| Formula | Symmetry | Method | Average volume per atom [A^3/atom] |
|---|---|---|---|
| Li2Fe3O5 | Cmcm | r2SCAN+U | 9.3 |
| Ni2O(SO4)2·9H2O | #1 | r2SCAN+rVV10 | 8.4 |
| GaGeBi2 | #6 | r2SCAN+rVV10 | 30.5 |
| La2AlCr2N5 | #2 | r²SCAN | 13.3 |
| AuInMoS4 | #3 | r2SCAN+rVV10 | 23.6 |
| Fe2GaCrO6 | Cm | r²SCAN | 10.7 |
| LaScHfO5 | I4/mmm | r²SCAN | 16.2 |
| SrPd2Ge2 | #139 | r²SCAN | 19.9 |
| YAg3PdO4 | #146 | r²SCAN | 15.7 |
| Mn2N | I41/amd | r²SCAN | 11.6 |
| ZnSbCl7 | C2 | r2SCAN+rVV10 | 26.1 |
| InZr3F13 | #164 | r2SCAN+rVV10 | 14.4 |
| Zr6AlGe | #127 | r²SCAN | 21.3 |
| CaTiRhAgBi3 | Pm | r²SCAN | 25.2 |
| SrTi3Ag5 | Cmcm | r²SCAN | 20.3 |
| ScAgC | #12 | r²SCAN | 16.3 |